Crystal & Space group & Case & Method & Electron affinity [eV] \\
\hline
(010)-oriented β-silver(I) telluride surface & - & 8.8 Å slab & r²SCAN & 4.75 \\
(010)-oriented orthorhombic KCNS surface & Pbcm, orthorhombic & 13.1 Å slab & r²SCAN+rVV10 & 1.62 \\